Sr$_{2}$Sn$_{3}$O$_{8}$ (space group P6$_{3}$mc, #186) by r2SCAN (remark: signs depend on the cell's orientation) → ionic contribution to the Pockels coefficient r$_{33}$ 1.10 pm/V, ionic contribution to the Pockels coefficient r$_{51}$ -0.15 pm/V, ionic contribution to the Pockels coefficient r$_{13}$ -0.06 pm/V
Sr2Cu2SeSF2 (space group P4mm) by r2SCAN (remark: signs depend on the cell's orientation) → ionic contribution to the Pockels coefficient r$_{51}$ 0.80 pm/V, ionic contribution to the Pockels coefficient r$_{33}$ 0.42 pm/V, ionic contribution to the Pockels coefficient r$_{13}$ -0.23 pm/V
Zn$_{2}$SnS$_{4}$ (space group I-42m, #121) by r2SCAN (remark: signs depend on the cell's orientation) → ionic contribution to the Pockels coefficient r$_{63}$ 0.73 pm/V, ionic contribution to the Pockels coefficient r$_{41}$ 0.52 pm/V
Cu2BeGeS4 (space group I-42m) by r2SCAN (remark: signs depend on the cell's orientation) → ionic contribution to the Pockels coefficient r$_{41}$ -0.31 pm/V, ionic contribution to the Pockels coefficient r$_{63}$ 0.03 pm/V
Al$_{2}$TeS$_{2}$ (space group I4$_{1}$md, #109) by r2SCAN and r2SCAN+rVV10 (remark: signs depend on the cell's orientation) → ionic contribution to the Pockels coefficient r$_{51}$ -0.68 pm/V, ionic contribution to the Pockels coefficient r$_{33}$ -0.21 pm/V, ionic contribution to the Pockels coefficient r$_{13}$ -0.40 pm/V
chalcopyrite GaAlAs2 (space group I-42d) by r2SCAN (remark: signs depend on the cell's orientation) → ionic contribution to the Pockels coefficient r$_{63}$ 0.67 pm/V, ionic contribution to the Pockels coefficient r$_{41}$ 0.69 pm/V
BaAu$_{2}$SnS$_{4}$ (space group C222$_{1}$, #20) by r2SCAN and r2SCAN+rVV10 (remark: signs depend on the cell's orientation) → ionic contribution to the Pockels coefficient r$_{63}$ -1.15 pm/V, ionic contribution to the Pockels coefficient r$_{41}$ -0.94 pm/V, ionic contribution to the Pockels coefficient r$_{52}$ 0.74 pm/V
BaSrBiSbO$_{6}$ (space group R3, #146) by r2SCAN (remark: signs depend on the cell's orientation) → ionic contribution to the Pockels coefficient r$_{33}$ -2.74 pm/V, ionic contribution to the Pockels coefficient r$_{41}$ -1.60 pm/V, ionic contribution to the Pockels coefficient r$_{22}$ -1.38 pm/V, ionic contribution to the Pockels coefficient r$_{51}$ 1.22 pm/V, ionic contribution to the Pockels coefficient r$_{11}$ 0.81 pm/V, ionic contribution to the Pockels coefficient r$_{13}$ -0.44 pm/V